Calculated properties

Formula; Space group; Case; Method; Result
InO7ScSi2; C2; neutral silicon vacancy, 33-atom cell, chemical potentials of the pure elements; PET-OMat-S (machine-learned potential); defect formation enthalpy ΔH_f 14.6 eV
ordered Sn0.5Ge0.5O2 (110) surface; I41md; film thickness 9.4 Å; DFT (PBE); valence band maximum below the vacuum level 7.9 eV
In2PAs; P3m1; (11-20) surface, 4.2 Å film; BLYP; electron affinity χ 3.3 eV
HfN3Ti2; P-3m1; -; RPBE; electronic density of states near the Fermi level (within about 0.4 eV) 0.398 states/eV per atom